At the r2SCAN+rVV10 level, AlMe3 adsorbed on bare tetragonal SrTiO3(001), SrO-ended (adsorbed without dissociation, 0.83/nm²) (remark: not checked against measurements; the real surface's reconstruction is left out) shows an adsorption energy relative to half a TMA dimer in the gas phase of -2.64 eV.
At the HISS + transition-state theory with a kT/h prefactor level, near-interface regular oxygen atom, a-HfO₂ on a-InGaZn₄O₇ (6.7 Å into the amorphous InGaZn4O7 from interface 1, total charge +1, reaction: O-H → H on another O, sought towards the channel's middle) (remark: one path at one site in one model; not checked against measurements) shows a log10(k_rev/s⁻¹) with zero-point energy correction at 125 °C of 10.8 and a log10(k_rev/s⁻¹) with zero-point energy correction at 400 °C of 11.9.
At the RPBE ΔSCF on r2SCAN+rVV10 geometries level, a C atom (in C8H10O2Ru; bonded to 3 C and Ru; one of 2 alike) of the adsorbed product of the step Ru(dmbd)(CO)3 → Ru(dmbd)(CO)2* + CO* (dmbd = 2,3-dimethylbutadiene) on clean Mo(110) (adsorption density 0.89 nm⁻²) (remark: its lab check passed, but had no case like this; the product may have lower forms; a charge-transfer final state, so the main line may lie higher) shows a BE(C 1s) relative to the Fermi edge with single-line experimental calibration of 284.66 eV.
At the a collision-limit estimate on r2SCAN-D4//PBE0-D3(BJ) level, the gas-phase reaction In(OSiMe3)3 → In(OSiMe3)2 + OSiMe3 (remark: not checked against measurements) shows a log10 of an upper bound on the high-pressure rate constant in s⁻¹ at 200 °C of -17.1, a log10 of an upper bound on the high-pressure rate constant in s⁻¹ at 300 °C of -10.4 and a log10 of an upper bound on the high-pressure rate constant in s⁻¹ at 400 °C of -5.7.